Task: estimate the DD-RSH-CAM with spin-orbit coupling result for Ge$_2$PbS$_3$ (space group No. 14).
Answer: computed excess of the least direct gap over the band gap by DD-RSH-CAM 0.21 eV

Task: estimate the r2SCAN meta-GGA result for ThPtAu (space group I4/mmm).
Answer: energy of formation -1.04 eV per atom

Q: What does HSE06 hybrid DFT give for O$_4$Tl$_3$V (space group No. 44)?
A: The computed least direct gap is 3.41 eV.

Task: estimate the PET-OMAD, anharmonic (SCPH), static frequency at 300 K (on a structure that the potential relaxed and DFT didn't) result for CsI$_2$Rb (space group No. 166) (temperature: 300).
Answer: static frequency of the lowest optical mode at Γ at 300 K by SCPH in a learned potential 40 cm⁻¹

Q: What does HSE06 hybrid DFT give for As$_2$Cu$_2$O$_8$Th$_5$ (space group No. 139)?
A: The computed least direct gap is 0.38 eV.

Q: What does a learned potential, quasi-harmonic to first order, on a structure that the potential relaxed and DFT didn't give for Ga$_2$Ge$_3$Tm$_3$ (space group No. 63)?
A: The thermal expansion along c at 300 K by a learned potential is 13.3 10⁻⁶/K.

Q: What does r2SCAN+rVV10 give for Cl$_{10}$Hf$_3$ (space group No. 2)?
A: The density is 4.03 g/cm³, the energy above competing phases is 31 meV/atom and the cohesive energy is 4.62 eV/atom.

Q: What does GGA-PBEsol give for Ag$_3$SbSr$_2$ (space group No. 187)?
A: The resistivity at 300 K is 28.9 μΩ cm.

Task: estimate the r2SCAN meta-GGA result for BaLiSn$_3$ (space group No. 62).
Answer: density 5.74 g/cm³, energy above competing phases 32 meV/atom, cohesive energy 3.20 eV/atom and states at Fermi level 0.25 per eV per atom

Task: estimate the r2SCAN+rVV10 result for Y3Si2C2 (space group Cmmm).
Answer: energy of formation -0.64 eV per atom

Task: estimate the r2SCAN+rVV10 result for BrSeY (space group No. 59).
Answer: computed least direct gap 2.70 eV

Task: estimate the r2SCAN meta-GGA result for Bi$_3$PdZr$_5$ (space group No. 193).
Answer: volume 22.3 Å³ per atom

Task: estimate the r2SCAN meta-GGA result for O$_6$PbV$_2$ (space group No. 147).
Answer: change of the mean refractive index with pressure 20.73 10⁻³ per GPa, largest stress-optic coefficient 22.39 per TPa, largest acousto-optic figure of merit for longitudinal sound 48.1 10⁻¹⁵ s³/kg and largest Brillouin figure n⁷p²/ρv 2424.6 10⁻⁹ m² s/kg

Q: What does HSE06 hybrid DFT give for Br$_3$GeNa (space group No. 148)?
A: The computed least direct gap is 4.08 eV.

Task: estimate the GGA-PBEsol result for HgSb$_2$ (space group No. 164).
Answer: density 8.86 g/cm³ and states at Fermi level 0.36 per eV per atom

Q: What does r2SCAN+rVV10 give for KAgMgTe2 (space group P2/m)?
A: The density is 4.58 g/cm³, the energy above competing phases is -10 meV/atom and the cohesive energy is 3.06 eV/atom.

Q: What does r2SCAN meta-GGA give for IrRh (space group No. 123)?
A: The energy of formation is -0.01 eV per atom.

Task: estimate the r2SCAN meta-GGA result for NaSr2Ca2 (space group P63/mmc).
Answer: density 1.92 g/cm³, energy above competing phases 51 meV/atom, cohesive energy 1.72 eV/atom and states at Fermi level 1.25 per eV per atom

Q: What does r2SCAN with independent particles and HSE06's gap, at long wavelengths give for Pb2(BO3)F (space group P1) (gap: HSE06, wavelength: 589, thickness: 500)?
A: The long-wave refractive index by independent particles is 2.01 and the long-wave birefringence by independent particles is 0.134.

Task: estimate the rev-vdW-DF2 result for LaGeI (space group R-3m).
Answer: density 5.77 g/cm³, energy above competing phases 15 meV/atom and states at Fermi level 0.42 per eV per atom

Task: estimate the Boltzmann equation in PET-MAD, on a structure that the potential relaxed and DFT didn't result for PdAu2O4 (space group P4/m) (temperature: 300).
Answer: share of the lattice thermal conductivity that is tunnelling between modes at 300 K by the Boltzmann equation in a learned potential 0.0 %, share of the heat-carrying phonons' scattering that is by four-phonon collisions at 300 K by the Boltzmann equation in a learned potential 6 % and free path beyond which half of the heat is carried at 300 K by the Boltzmann equation in a learned potential 146.3 nm

Task: estimate the r2SCAN meta-GGA result for Al$_9$Pa$_2$Re$_3$ (space group No. 63).
Answer: density 8.84 g/cm³, energy above competing phases 17 meV/atom, cohesive energy 5.15 eV/atom and states at Fermi level 0.32 per eV per atom

Task: estimate the GGA-PBEsol result for Hf6PbSn (space group Pm-3).
Answer: volume 21.3 Å³ per atom

Q: What does GGA-PBEsol give for LaMg$_4$Pd$_2$Pt$_2$ (space group No. 139)?
A: The net moment is 0.00 μB per atom.

Task: estimate the r2SCAN+rVV10 result for BFO$_3$Te (space group No. 146).
Answer: volume 13.1 Å³ per atom

Q: What does r2SCAN meta-GGA give for Cs2B2S3O13 (space group P21/c)?
A: The electronic permittivity is 2.39.

Task: estimate the r2SCAN meta-GGA result for B$_4$CaCr (space group No. 65).
Answer: density 3.75 g/cm³, energy above competing phases -6 meV/atom and cohesive energy 5.49 eV/atom

Task: estimate the phonons alone in r2SCAN, at 300 K result for InLiPd$_4$Si (space group No. 123).
Answer: mean free path of electrons at 300 K in r2SCAN 22.8 nm

Q: What does r2SCAN meta-GGA give for Cu$_2$Li$_3$P$_2$ (space group No. 166)?
A: The width of the clear window above the lowest plasmon is 0.00 eV, the width of the hyperbolic range of photon energy is 1.33 eV, the chroma C* is 6, the lightness L* is 58, the redness a* is -6 and the yellowness b* is 0.00.

Q: What does DFT-LDA give for Br$_2$ClO$_6$Sc (space group No. 5)?
A: The net moment is 0.00 μB per atom.

Q: What does r2SCAN+rVV10 give for Tl2SeI2Br4 (space group I4/m)?
A: The volume is 32.7 Å³ per atom.

Task: estimate the GGA-PBE result for LiSnTe$_2$Tl (space group No. 129).
Answer: density 5.89 g/cm³, energy above competing phases 38 meV/atom and cohesive energy 2.80 eV/atom